First-principles data

Within G0W0@ωB97X-D3(BJ)//ωB97X-D3(BJ), gaseous acnac (name: the neutral radical of the 4-methylamino-3-penten-2-onato ligand) (remark: not checked against measurements) is found to have an ionisation energy of occupied level 1, counted from the highest, degenerate levels grouped of 8.9 eV, an ionisation energy of occupied level 2, counted from the highest, degenerate levels grouped of 9.7 eV, an ionisation energy of occupied level 3, counted from the highest, degenerate levels grouped of 9.9 eV, an ionisation energy of occupied level 4, counted from the highest, degenerate levels grouped of 9.9 eV, an ionisation energy of occupied level 5, counted from the highest, degenerate levels grouped of 10.1 eV and an ionisation energy of occupied level 6, counted from the highest, degenerate levels grouped of 10.8 eV.